Simulation summary

a-InGaZnO4 model prepared by cooling at 270 K/ps, O atom (bonded to 2 In and 1 Ga at 1.82 to 2.20 Å), sample 4, generated by quenching, no defect introduced; r²SCAN (remark: such values missed their lab check; a learned potential made the glass; the sign means little, as η is near 1); C_Q(¹⁷O): 5.02 MHz; electric field gradient asymmetry parameter: 0.92
B3-type Al0.83Sc0.17N with Y at 8.33% cation-site occupancy, fully relaxed, single Al36Sc8Y4N48 SQS; r²SCAN+rVV10; Al effective coordination number: 4.0; d_mean(Al), bond length: 1.910 Å; Sc effective coordination number: 4.0; d_mean(Sc), bond length: 2.071 Å; Y effective coordination number: 4.0; d_mean(Y), bond length: 2.198 Å
the reaction cyclo[CH2CH2CH2CH2CH2CH]* → cyclo[CH2CH2CH2CH2CHCH]* + H* on Cu(111); rev-vdW-DF2; C–H distance in the transition state, breaking bond: 1.45 Å; magnitude of the imaginary frequency at the transition state in the rigid-slab approximation: 893 1/cm; Bader charge on the adsorbate in the transition state (net): -0.14 e; zero-point vibrational energy correction to the forward reaction barrier: -0.15 eV
gas-phase reaction SnH2 → Sn + H2; transition-state theory on r²SCAN-D4//ωB97M-V (remark: not checked against measurements; the products need a change of spin); common logarithm of the unimolecular rate coefficient in the high-pressure limit (s⁻¹), 200 °C: 0.6; common logarithm of the unimolecular rate coefficient in the high-pressure limit (s⁻¹), 300 °C: 2.8; common logarithm of the unimolecular rate coefficient in the high-pressure limit (s⁻¹), 400 °C: 4.3
polar orthorhombic HfO2 whose cation sites are 6.25% La and 6.25% Y, with 3.12% of the O sites vacant to compensate, fully relaxed, single Hf28La2Y2O62 SQS; HSE (remark: not checked against measurements); Hill-averaged bulk modulus: 207 GPa; Hill average of the shear modulus, μH: 89 GPa
diamond cubic elemental silicon, nearest-neighbor O_i–C_i pair, net spin moment: 1 μB for charge +1, 0 μB for charge 0; r²SCAN (remark: such energies were too low in their lab check); vertical emission energy for radiative electron capture at charge state +1: 0.52 eV; vertical photoionization energy for electron emission from charge state 0: 0.67 eV; vertical transition energy for radiative hole capture, initial charge state 0: 0.10 eV; vertical excitation energy from the VBM to the defect level, initial charge state +1: 0.26 eV
bare InP(110), C atom (bonded to 2 H, C and S) of intact adsorbed EtSH, coverage 0.68 per nm²; r²SCAN on r²SCAN+rVV10 geometries; atoms-in-molecules (AIM) charge on C in the ground state: -0.08 e; QTAIM charge of C in the presence of the core hole, including the hole's charge: -1.09 e; adsorbate's uptake of Bader electrons in response to core ionisation (overstates the charge transfer): 0.23
orthorhombic Hf0.5Zr0.5O2(100) on amorphous Al2O3, Al atom (bonded to 1 H at 1.69 Å and 4 O at 1.84 to 1.92 Å; bonded to the added H; 3.6 Å into the amorphous Al2O3 from the interface) at interstitial H (charge -1; 2.3 Å into the amorphous Al2O3 from the interface) in a stack; r²SCAN ΔSCF on HSE06 geometries (remark: atoms' shifts narrowly missed their lab check; one small model of the interface; the alloy is an ordered stand-in; includes a wider rearrangement of the stack; atoms move off their sites; the frozen core made Al's shifts 12% off in test molecules); EB − ⟨EB⟩ for Al 2p (average taken inside the amorphous Al2O3 without the defect): -0.51 eV
Ni3Si in Pm-3m, Ni on Si's site; RPBE + defect scattering theory (remark: not checked against measurements; it's magnetic in only some functionals); dilute-limit defect resistivity per at.%: 73.2 μΩ cm per at.%
gas-phase reaction TeH(NiPr2) → TeH2 + iPrN=CMe2; CCSD(T)//PBE0-D3(BJ) (remark: not checked against measurements); reaction enthalpy at 298 K: 12.6 kJ mol⁻¹
unimolecular decomposition of SiHF2Cl(g) to SiHFCl(g) and F(g); PBE0-D3(BJ)//ωB97X-D3(BJ) (remark: not checked against measurements); BDE at 0 K: 6.55 eV
conversion of the ring species cyclo[C(CH3)CH2CH2CH2CH2CH2]* to cyclo[C(CH3)CH2CH2CH2CH2CH]* with release of H* onto Mo(110); rev-vdW-DF2 (remark: this method missed its lab check); activation barrier relative to the adsorbed reactant: 0.18 eV
amorphous Al2O3 with 7.2 OH/nm², reaction Mo(CO)6 → Mo(CO)5* + CO at a full inhibitor layer of (dimethylamino)dimethyl(octyl)silane (bound by SiMe2(nOct)(NMe2) + H* → SiC10H23* + C2H7N; 2.7 per nm²), in-plane cell area 1.11 nm²; r²SCAN+rVV10 (remark: not checked against measurements; from a constrained structure, not a true saddle; one patch of a glass that a learned potential made; the slab has a lower form); transition-state energy relative to the separated reactants: 5.62 eV; energy barrier with respect to the adsorbed state: 6.34 eV
isolated neutral Se–Mo diatomic system, zero of energy at infinitely separated atoms, lowest electronic state obtained; scalar-relativistic r²SCAN (remark: not checked against measurements); two-body interaction energy at 1.3 Å separation: 45.76 eV; two-body interaction energy at 1.4 Å separation: 28.63 eV; two-body interaction energy at 1.5 Å separation: 17.02 eV; two-body interaction energy at 1.6 Å separation: 9.431 eV; two-body interaction energy at 1.8 Å separation: 1.165 eV; two-body interaction energy at 2 Å separation: -2.197 eV
the reaction SiClN(CH3)2* → N(CH3)2* + SiCl* on Si-terminated TaSi2(10-12); rev-vdW-DF2 (remark: this method missed its lab check); activation barrier relative to the adsorbed reactant: 0.42 eV
bare TiN(100) slab, reaction RuCp2 → Ru(C5H5)* + C5H5* (RuCp2 = bis(cyclopentadienyl)ruthenium), in-plane cell area 1.16 nm²; r²SCAN+rVV10 (remark: not checked against measurements); reaction energy to the adsorbed products, relative to the separated reactants: -1.73 eV
MoNCl* + H* → MoN* + HCl* on the Mo/N-terminated β-Mo2N(001) surface; r²SCAN+rVV10//rev-vdW-DF2 (remark: the same calculation in rev-vdW-DF2 missed its lab check; probably too high; only an estimate, as no saddle converged); activation barrier with respect to the separately adsorbed reactants: 4.39 eV
non-polar orthorhombic (Pbcn) HfO2 with Ce on 6.25% of the cation sites, with the dopants filling adjacent cation planes in turn, normal to the polar phase's c axis, Hf30Ce2O64 supercell, cell shape and volume relaxed to zero stress; HSE06 on r²SCAN+rVV10 geometries (remark: not checked against measurements); energy above the polar orthorhombic phase (Pca2_1): -1.9 meV per formula unit
the reaction cyclo[CH(SiI2)CHCHCHCH]* → (Cp)* + SiI2* on Si-terminated CoSi2(111); RPBE//rev-vdW-DF2 (remark: not checked against measurements); ΔEr (each adsorbed species calculated separately): -0.30 eV
intermediate in the aqueous cleavage of the Si-C bond of Si(CH2SiH3)2(OH)-CH2SiH3 (a cluster model of SiC or SiCO) by OH⁻, 3 further explicit waters, etchant at 1 mol/L, associative path; at this point: adduct; ωB97M-V/SMD//B3LYP-D4; Si-C Wiberg bond order (bond to the leaving group): 0.77; intrinsic atomic orbital partial charge on the central silicon atom: 1.50 e; IAO atomic charge on the departing C atom: -1.06 e
rutile polymorph of TiO2, (110) film strained 25% of the way to the lattice of MoO2, space group Imma, the ideal rutile cell's axes a ≤ b, single domain at 0 K and fixed strain; DFT-LDA (remark: the same calculation in r2SCAN+rVV10 missed its lab check; undoped rutile TiO2 comes out much too soft); lowest principal static dielectric constant: 124; intermediate principal value of the static permittivity tensor: 197; largest principal component of the total (electronic + ionic) static dielectric tensor: 265
amorphous SiO2 with 4.1 OH/nm², reaction Ru(tmm)(CO)3 → Ru(tmm)(CO)2* + CO (Ru(tmm)(CO)3 = tricarbonyl(trimethylenemethane)ruthenium) at a full inhibitor layer of butyl(dimethylamino)dimethylsilane (bound by SiMe2(nBu)(NMe2) + H* → SiC6H15* + C2H7N; 2.1 per nm²), less one molecule per cell,, lateral cell area 1.45 nm², under 10 Pa of gas; transition-state theory on r²SCAN+rVV10 (remark: not checked against measurements; one patch of a glass that a learned potential made; the slab has a lower form; with estimated vibrations); lg(r_net / s⁻¹) per site, competing pathways excluded, T = 150 °C: -15.8; lg(r_net / s⁻¹) per site, competing pathways excluded, T = 250 °C: -13.1; lg(r_net / s⁻¹) per site, competing pathways excluded, T = 350 °C: -11.3
dissociation of adsorbed CHCHCHCHC into adsorbed CHCCHCHC and an adsorbed H atom on Al-terminated γ-TiAl(110); harmonic transition-state theory on optB88-vdW//rev-vdW-DF2 (remark: the same calculation in rev-vdW-DF2 missed its lab check on barriers; the surface itself rearranges); base-10 logarithm of the forward reaction rate constant in s⁻¹ at 200 °C: -1.2; base-10 logarithm of the forward reaction rate constant in s⁻¹ at 300 °C: 1.3; base-10 logarithm of the forward reaction rate constant in s⁻¹ at 400 °C: 3.0; log10 of the site-normalized backward rate constant in s⁻¹ at unit coverages, 300 °C: -1.0
surface-chlorinated rutile-type TiO2(110) with Cl areal densities of 2.6 nm⁻² (terminal) and 2.6 nm⁻² (bridging), etch step *TiCl2 + HCl(g) → *TiCl2-Cl + H (on 1 O) (HCl splitting its H-Cl bond), Ti–O = 1.83/1.84/1.96/2.01 Å and Ti–Cl = 2.47/2.50 Å for one Ti of the site before the step, 1.15 nm² supercell; r²SCAN+rVV10 (remark: not checked against measurements; includes the strain of a crowded layer; other bonds change too; sensitive to the slab's thickness; the product isn't quite the equation's); ΔE_rxn (separated reactants → product): -0.27 eV